First-principles data

r2SCAN ΔSCF on r2SCAN+rVV10 geometries predicts that a surface N atom (bonded to 3 H and Ga; donating 2 H bonds to N, donating an H bond to O; 0.1 Å below the adsorbate-free surface's top heavy atom) beside reacted acetic acid (split into C2H3O2 (with no bond to the surface) and H (on N)) on GaN(0001), with NH2 on three in four of the top Ga atoms and NH3 on the rest (coverage 0.95 per nm²) (remark: its lab check passed, but had no case like this; the slab has an unscreened polarization field; other products may be lower) has a ΔBE_final(N 1s) vs. substrate peak of 1.54 eV.